[r²SCAN] amorphous InGaZnO4 with a low mass density of 5.24 g cm⁻³, Ga atom (bonded to 4 O at 1.86 to 1.93 Å), pristine, quenched model 5 (remark: such values missed their lab check; a learned potential made the glass): quadrupole coupling C_Q of ⁷¹Ga = 22.5 MHz, field-gradient asymmetry η = 0.69